Crystal & Space group & Case & Functional & Remark & Result \\
\hline
Si(100)-(2×1), with one Cl on each dimer atom & - & surface Cl atom (with no bond; accepting an H bond from N; 1.0 Å below the adsorbate-free surface's top heavy atom) beside reacted tBuNH2 (bonded to the surface, from which Cl came loose), coverage 0.85 per nm² & r2SCAN+rVV10 & other products may be lower & hydrogen-bond length from H to its acceptor (accepted from N) 2.09 Å \\
ordered In$_{0.75}$Al$_{0.25}$As & P$\bar{4}$3m, cubic & Ag interstitial, ordered alloy, chemical potentials referenced to the elemental phases & rev-vdW-DF2 with HSE06 band edges & a lower state may be missing; not checked against measurements & formation energy with Fermi level in mid gap 1.16 eV; most stable charge with Fermi level in mid gap 1 e \\
Si–Si bond of the Si cluster SiH(SiH$_3$)F–SiH$_3$ oxidized by aqueous CH3C(O)OOH in the presence of HF & - & 3 extra waters included explicitly, relative to the preassociated etchant at 1 M, multistep oxidation path & ωB97M-V/SMD//B3LYP-D4 & this method missed its lab check & Gibbs energy of the reactant complex relative to the separated reactants (25 °C) 26.1 kJ/mol; Gibbs energy of the intermediate relative to the separated reactants (adduct, 25 °C) 38.5 kJ/mol; Gibbs energy of the second transition state relative to the separated reactants (Si-O forms, Si-Si breaks, O-O breaks and 3 H transfers, 25 °C) 81.6 kJ/mol; Gibbs energy of the product complex relative to the separated reactants (25 °C) -513.1 kJ/mol \\
a shorted capacitor of wurtzite Al0.67Sc0.33N (0001) between Ti-ended TiN(111) electrodes & - & 8 cation planes thick, ordered alloy with zigzag chains of the rarer cation, rock-salt TiN strained to fit the film, abrupt single-domain model, with Nb in place of the metal of the electrode's first plane at its top interface, at the bottom electrode & r2SCAN+rVV10 & this method missed its lab check; the electrode is strained by up to 5.6%; includes any change in the interface's bonding & change in the electron barrier on polarization switching (pointing away from the electrode minus toward it) -1.08 eV; effective screening length -0.042 Å \\
formation of the neutral complex [Zn(C$_7$H$_3$NO$_4$)(H$_2$O)$_4$] from [Zn(H$_2$O)$_6$]²⁺ and C$_7$H$_3$NO$_4$²⁻ with release of 2 H$_2$O in aqueous solution & - & ligand, in any protonation state: dipicolinate & r2SCAN-D4/SMD//B3LYP-D4 with no outer waters & the same calculation in ωB97M-V/SMD missed its lab check; the method's mean absolute error on like measurements is 10.1 log units & log10 of the binding constant at 25 °C 16.0 \\
α-CaF$_2$ & - & O–O defect pair ($\mathrm{O_{F}}$–$\mathrm{O_{F}}$), lowest-energy configuration for each charge state & r2SCAN & the supercell may bias an open shell's anisotropy; not checked against measurements & slope of the formation energy with tensile biaxial strain in the (001) plane (charge +1, Fermi level at the valence band top, minimum over orientations) -110 meV/%; slope of the formation energy with tensile biaxial strain in the (001) plane (charge +1, Fermi level at the valence band top, maximum over orientations) -33 meV/%; slope of the formation energy with tensile strain under uniaxial stress along [110] (charge +1, Fermi level at the valence band top, minimum over orientations) -54 meV/%; slope of the formation energy with tensile strain under uniaxial stress along [110] (charge +1, Fermi level at the valence band top, maximum over orientations) -5 meV/% \\
a-GaZnO (Ga:Zn = 1:1) & - & O atom (bonded to 1 Ga and 2 Zn at 1.83 to 1.90 Å), melt-quench model no. 3, without defects & r2SCAN & such values missed their lab check; a learned potential made the glass; the sign means little, as η is near 1 & quadrupole coupling C_Q of ¹⁷O -4.13 MHz; field-gradient asymmetry η 0.99 \\
amorphous In-Ga-Zn-O (In:Ga:Zn = 4:1:1) & - & In atom (bonded to 5 O at 2.05 to 2.23 Å), melt-quench model no. 7, without defects & HSE06 on r2SCAN geometries & such values missed their lab check, which had only other elements; a learned potential made the glass & quadrupole coupling C_Q of ¹¹⁵In 312 MHz \\
amorphous In-Ga-Zn oxide (In:Ga:Zn = 2:1:1) & - & O atom (bonded to 2 In and 1 Ga; 2.97 Å from the defect) at an O vacancy with one H 3.7 Å away (charge -1; as H on metal; the missing O was bonded to 1 In, 1 Ga and 1 Zn; the metals nearest to the vacant site are In at 2.2 Å, In at 2.6 Å, Ga at 3.3 Å, Zn at 3.6 Å and Ga at 3.8 Å) & r2SCAN & such values missed their lab check; a learned potential made the glass; it may ionize in a larger cell; metals trap two of the electrons, and in HSE06 such forms are almost never as stable as charge +1; includes a lasting rearrangement of the glass & quadrupole coupling C_Q of ¹⁷O 5.69 MHz; field-gradient asymmetry η 0.72 \\
amorphous In-Ga-Zn-O (In:Ga:Zn = 1:3:6) & - & O atom (bonded to 2 Ga and 1 Zn; 3.78 Å from the defect) at interstitial H (charge +1; as a hydroxyl; nearest metals Zn at 2.3 Å, Zn at 2.4 Å, Ga at 2.5 Å, Zn at 2.6 Å and Ga at 2.7 Å) & r2SCAN & such values missed their lab check; a learned potential made the glass & quadrupole coupling C_Q of ¹⁷O 5.46 MHz; field-gradient asymmetry η 0.55 \\
atomic H adsorbed on Al-terminated θ-CuAl2(001) precovered with 2.2 Me-amd per nm² & - & 1.83 nm² cell, Me-amd: N,N'-dimethylacetamidinate & optB88-vdW//rev-vdW-DF2 & the same calculation in rev-vdW-DF2 missed its lab check on clean surfaces; the layer has a lower arrangement that the search missed & formation energy (against H2(g)) -0.33 eV \\
initially clean Ge(100)-p(2×2) (asymmetric dimers) with 1.6 O/nm² added & - & recoil ejection of Ge from the surface, outward normal kick of 5.984 eV, Ge site with 3 Ge-Ge and 2 Ge-O bonds to the surface, 0.82 Å down from the uppermost atom, 1.28 nm² surface cell at 0 K, one trajectory & r2SCAN molecular dynamics & - & gain in potential energy (at 146.99 fs) 4.81 eV; gain in potential energy (at 197.99 fs) 5.03 eV; gain in potential energy (at 257.98 fs) 5.01 eV \\
one adsorbed platinum atom at a step with a triangular microfacet (B type) on the (0001) surface of titanium & - & - & transition-state theory on PBEsol & the same calculation in r2SCAN+rVV10 missed its lab check on barriers; the prefactor is assumed, and may be tenfold off & rate per path of descending the step by exchange (25 °C) 4.6e+07 s⁻¹; rate per path of descending the step by exchange (100 °C) 4e+08 s⁻¹; rate per path of descending the step by exchange (250 °C) 4.6e+09 s⁻¹; rate per path of descending the step by exchange (400 °C) 1.8e+10 s⁻¹ \\
rutile TiO2 & P42/mnm & Co on Ti's site, charge +1, spin 1, about C1 symmetry, nucleus: O with 3 Ti at 1.93 to 1.98 Å, 2.81 Å from the atom with the most spin & HSE06 & this charge is never the stable one & net p spin on the atom (in its PAW sphere) 0.016 electrons \\
SiBr$_2$I$_2$* dissociation to SiBr$_2$I* and I* on Mo/Si-terminated t-MoSi$_2$(110) & - & - & RPBE//rev-vdW-DF2 & not checked against measurements & reaction energy (each species adsorbed separately) -0.72 eV \\
bare AlN(10$\bar{1}$0) surface & - & ordered monolayer of the carboxylic acid C7H6O2 (R-COOH → RCOO* + H*, R = phenyl, H* on a surface anion), Γ = 2.59 molecules nm⁻², 2/cell & optB88-vdW on rev-vdW-DF2 geometries & this kind of calculation missed its lab check; such changes were mostly too negative & change in work function on coating (the step in the vacuum level, with no band bending) -1.63 eV \\
amorphous In-Ga-Zn oxide (In:Ga:Zn = 3:2:1) & - & O atom (bonded to 3 In and 1 Zn at 2.08 to 2.36 Å), defect-free, quenched sample 5 & r2SCAN & such values missed their lab check; a learned potential made the glass & quadrupole coupling C_Q of ¹⁷O 3.55 MHz; field-gradient asymmetry η 0.49 \\
ordered Mg$_{0.25}$Zn$_{0.75}$Se & P$\bar{4}$3m, cubic & W replacing Zn, ordered phase of the alloy & r2SCAN & the spin is unsure & unpaired electrons (charge +2) 2; unpaired electrons (charge -1) 5 \\
rutile GeO$_2$ & P4$_2$/mnm, tetragonal & Se replacing O & r2SCAN & this charge state isn't settled & Bader charge of the Se atom (defect charge +4) 1.08 e; Bader charge of the Se atom (defect charge +1) -0.26 e; Bader charge of the Se atom (defect charge 0) -0.57 e \\
ZrSi2 & Cmcm & In migration by the vacancy mechanism, on Si's site, paired with a vacancy of Si, axes c < a < b, rich limits set by the pure elements or spontaneous vacancies, ignoring other compounds & PBEsol on r2SCAN geometries & the same calculation in r2SCAN missed its lab check; diffusion in real samples may be far faster & activation energy of diffusion with equilibrium vacancies (Zr-rich) 1.12 eV; activation energy of diffusion with equilibrium vacancies (Si-rich) 2.26 eV \\
N6 Ta5 & P6$_3$/mcm, hexagonal & Mg replacing Ta, lowest-energy inequivalent site & PBEsol on r2SCAN geometries & not checked against measurements & solution energy (against bulk Mg and bulk Ta) -0.86 eV \\
Al1 Co1 & Pm$\bar{3}$m, cubic & under uniaxial tension along [221], all other stress components relaxed & r2SCAN & run without spin, though a magnetic state lies lower at the highest stress & true tensile stress (at 15% tensile strain) 31.5 GPa \\
homogeneous gas reaction SiCl(CH$_3$)$_3$ + O → SiCl(CH$_2$)(CH$_3$)$_2$ + OH (abstraction by O) & - & - & CCSD(T)//ωB97X-D3(BJ) & the same calculation in ωB97M-V missed its lab check on activation energies & activation enthalpy at 298 K (from separated reactants, triplet path) 32.1 kJ/mol \\
Sb-site-doped InSb (F-43m) with 4.5×10²⁰ Bi atoms per cm³ (3.12% of that sublattice) & - & neutral dopants in a periodic supercell, lattice constants fixed at the undoped r2SCAN+rVV10 values, without SOC & HSE06 on r2SCAN geometries & not checked against measurements & shift of the valence band edge on doping (aligned at the host's cores) 0.016 eV; spectral weight kept by the valence band edge 100 %; share of the valence band edge on Bi 2.6 %; shift of the conduction band edge on doping (aligned at the host's cores) -0.027 eV; spectral weight kept by the conduction band edge 99 %; share of the conduction band edge on Bi 1.5 % \\